DFT results

Crystal; Symmetry; Theory; Magnetic moment [μB/atom]
defect chalcopyrite In2ZnTe4; -; HSE06; 0.00
TiV2Si; P42/mmc; PBE; 0.00
Ba2YbRuO6; Fm-3m; r2SCAN; 0.00
rhombohedral Ba2PoI2; R-3m; rev-vdW-DF2; 0.00